{"formula": "InAlO₃", "sg": "R3m", "case": "-0.75% biaxial strain parallel to (10-10)", "xc": "DFT (PBEsol)", "E(ε) − E(0) [meV per atom]": 1.190, "average in-plane stress (tensile positive) [GPa]": -2.295}